BiGeSbSe₄, two-dimensional crystal, biaxial in-plane strain ε = +2.4% by LDA (remark: doubtful) => electron work function 5.95 eV
ZrSeTe, sheet by PBEsol (remark: doubtful) => electron work function 4.92 eV
carbon, two-dimensional crystal by WC (remark: doubtful) => electron work function 4.29 eV
AsCrSe₄, two-dimensional crystal by r2SCAN => electron work function 5.77 eV
Mo₂ReS₃Se₃, two-dimensional crystal, biaxial in-plane strain ε = +1.5% by r2SCAN+rVV10 (remark: doubtful) => electron work function 4.41 eV
ReS₄W, two-dimensional crystal by r2SCAN => electron work function 4.42 eV
TiSnS4, sheet by PBE (remark: doubtful) => electron work function 6.51 eV
ReS₄Sn, two-dimensional crystal by PBE => electron work function 5.51 eV
CdNiTe₄Ti, two-dimensional crystal, biaxial in-plane strain ε = +1.5% by PBEsol (remark: doubtful) => electron work function 4.66 eV
CoCrS2I2, sheet by optB88-vdW (remark: doubtful) => electron work function 5.38 eV
tantalum diselenide, two-dimensional crystal by PBEsol => electron work function 4.71 eV
NbRuTe₄, two-dimensional crystal, using the TaNbTe₄ cell parameters by PBEsol => electron work function 4.37 eV
S₂Se₂VW, two-dimensional crystal by PBEsol (remark: doubtful) => electron work function 4.74 eV
rhenium ditelluride, two-dimensional crystal by LDA => electron work function 3.97 eV
niobium disulfide, two-dimensional crystal by rev-vdW-DF2 => electron work function 6.33 eV
MoNbS₄, two-dimensional crystal, uniaxially strained in-plane by +2%, normal to a shortest lattice vector by PBEsol => electron work function 6.06 eV